Simulation summary

crystal	symmetry	functional	magnetic moment [μB per atom]
Ir2Se2BrCl	Pmc21, No. 26	r2SCAN+rVV10	0.0
niobium(V) chloride	P-1, No. 2	r2SCAN meta-GGA	0.0
PdTeBrCl	P-1, No. 2	r2SCAN+rVV10	0.0
Fe2CuTlO4	C2/m, No. 12	r2SCAN meta-GGA	0.0
TiNaCsO3	Cmcm, No. 63	DFT (PBE)	0.0
TaTiLaO6	C2, No. 5	DFT (PBE)	0.0
KFeO2	I-42d	DFT (PBE)	0.0
BeGa2S4	I-42m	HSEsol	0.0
caesium chromium tribromide	P21/c, No. 14	r2SCAN+rVV10	0.0
K3NaS2	P42/mcm	r2SCAN+rVV10	0.0
FeThSi	I41md, No. 109	DFT (PBE)	0.0
KSbS2	Pna21	HSE06+D3	0.0
AlOsTa2	Fm-3m, No. 225	r2SCAN meta-GGA	0.0
Sr2OI2	Ibam, No. 72	DFT (PBE)	0.0
Be4ZnMgN4	R-3m, No. 166	DFT (PBE)	0.0
cubic SrHfO3	Pm-3m	DFT (PBE)	0.0
Mn2CrRb3P3	C2/m, No. 12	r2SCAN+rVV10	0.0
K3NbO2S2	Fmm2	HSEsol	0.0
C2N2S	Cm, No. 8	r2SCAN+D4	0.0
V2EuRbO7	R3, No. 146	r2SCAN meta-GGA	0.5
InAu2K2	Immm, No. 71	r2SCAN meta-GGA	0.0
Ba3K2S6	Pmm2, No. 25	r2SCAN+rVV10	0.0
MoO3H3	P1, No. 1	DFT (PBE)	0.0
PaCI	P4/nmm, No. 129	r2SCAN+rVV10	0.0